Calculated properties

| compound | symmetry | system | functional | remark | result |
|---|---|---|---|---|---|
| orthorhombic RuB2 | - | Be substitutional on Ru, 1 of 8 replaced | PBEsol | - | substitution energy E_sub 2.3 eV |
| AlCuNiIr | - | film with its surfaces parallel to the (110) planes, approx. thickness 8 Å, Co instead of the outermost Al | PBEsol | - | magnetic moment per atom 0.4 μB/atom |
| Sc5Al3 | I4/mmm | - | PET-OMat-S (machine-learned potential) | - | atomic volume 21 Å³ per atom |
| Rb2Sb2Al2O7 | P-3m1, trigonal | Cl substitutional on O (5-fold site), 1 of 14 replaced | WC | - | net spin magnetic moment per cell 1 μB; largest local spin magnetic moment μ_spin 0.594 μB |
| HgBe3Te3S | R3m, rhombohedral | - | r2SCAN | doubtful | me* 0.16 m_0 |
| Co2FeSi | Fm-3m | Al substituting for Co, 1 in 16 | PBEsol | - | substitution energy E_sub 1.2 eV |
| CsPb2Cl5 | Immm | (100) surface, 4.3 Å film | HLE16 | - | CBM depth below vacuum 3.2 eV |
| Al4InP2As3 | Imm2, orthorhombic | - | MS2 | doubtful: it includes the strain energy of another functional's geometry | enthalpy of formation -0.6 eV per atom |
| W4TaN5 | P-6m2, hexagonal | O substitutional on N (site 1 of 3), 1 of 20 replaced | r2SCAN | doubtful: the cells may differ in a second way, such as a distortion that only some of them made, so their differences needn't come from the stated change | electronic density of states near the Fermi level (within about 0.4 eV) 0.388 states/eV per atom |
| AlCuMg2Se4 | I-42m, tetragonal | - | evGW0@r²SCAN | - | calculated widest gap in the density of states around EF 2.529 eV; calculated occupied-unoccupied gap 2.529 eV |
| La2PdCu3 | Fmmm | neutral La vacancy (next to 8 Cu and 4 Pd), 36-atom cell, from the pure elements | PBEsol | - | E_f 3.9 eV |
| RuTaPb2O6 | R-3, rhombohedral | Ga substitutional on Pb, 1 of 6 replaced | PBEsol | - | electronic density of states near the Fermi level (within about 0.4 eV) 0.339 states/eV per atom; electron spin polarization in an energy window around EF -48.62 %; net spin magnetic moment per cell 3.992 μB; largest local spin magnetic moment μ_spin 0.833 μB |
| CsC2N5(001) surface | C2/c, monoclinic | slab thickness = 12.0 Å | HSE06 | - | valence band maximum below the vacuum level 7.4 eV |
| Zn2CdMgO4 | I-42m, tetragonal | neutral Cd vacancy, pure-element reservoirs, 32-atom supercell | PET-OMat-S (machine-learned potential) | doubtful: the cell, or its vacuum, may be too small for this result | E_f 4.3 eV |
| Nb2MoVS8 | Imm2 | - | r²SCAN+D3(BJ) | - | a-axis length 3.253 Å; b lattice parameter 24.25 Å; cell parameter along the c axis 5.646 Å |
| Al4CuPdY2 | Amm2, orthorhombic | - | PBEsol | without LO-TO splitting | top zone-centre optical mode 362 1/cm |
| Y2SiMoO8 | C2 | neutral Mo interstitial, 24-atom cell | LDA | - | net spin magnetic moment per cell 0.003 μB; largest local spin magnetic moment μ_spin 0.463 μB |
| Zr3Hf4C2N5 | P1, triclinic | neutral Zr vacancy (site 1 of 3), pure-element reservoirs, 42-atom supercell | PBEsol | doubtful | E_f 3.4 eV |
| Sn3Ge3Cl16 | P1, triclinic | - | r2SCAN | - | me* 1.65 m_0 |
| CuScSSe | C2/m, monoclinic | - | HSEsol | - | calculated direct gap Eg,dir 1.804 eV |
| MoV5(110) surface | C2/m, monoclinic | slab thickness = 11.0 Å | v2-sregTM | - | workfunction 4.0 eV |
| Bi4Ag3MgSr2 | C222, orthorhombic | Na substitutional on Sr, 1 of 6 replaced | mBEEF | - | electronic density of states near the Fermi level (within about 0.4 eV) 0.159 states/eV per atom |
| Cd2BeSeTe2 | I-4m2, tetragonal | - | HSE06 | - | atomic volume 29 Å³ per atom |
| YLaBC2(100) surface | I4mm, tetragonal | slab thickness = 7.5 Å | PET-OMat-S (machine-learned potential) | doubtful: the cells may differ in a second way, such as a distortion that only some of them made, so their differences needn't come from the stated change | γ_surf 1.0 J m-2 |